Formula & Symmetry & Case & Functional & Result \\
\hline
CrB-type BNb & - & (010) in-plane biaxial strain of +1% & r2SCAN & longest distance from Nb to its first shell of neighbours 2.576 Å; strain normal to the (010) plane -0.447 % \\
Nb11Ru & #71 & - & r2SCAN & longest distance from Nb to its first shell of neighbours 3.356 Å \\
Nb3W6Ta2Mo & Immm & at 3 GPa & r2SCAN & longest distance from Nb to its first shell of neighbours 3.226 Å; change in volume -1.124 % \\
NbSe6Sn2 & #12 & at 0.5 gigapascals & r²SCAN+D3(BJ) & longest distance from Nb to its first shell of neighbours 2.621 Å; change in volume -1.649 % \\